| Compound | Space group | Case | Theory | Result |
|---|---|---|---|---|
| tetragonal Al4Cu2Ir2Ru (100) | I-4m2 | 6.1 Å thick layer | r2SCAN meta-GGA | average DOS within approximately ±0.2 eV of the Fermi level 0.526 states/eV per atom |
| Pb4SnSSe4 | I4/m | (100) surface, 4.8 Å film | DFT (PBEsol) | surface energy 0.44 J/m² |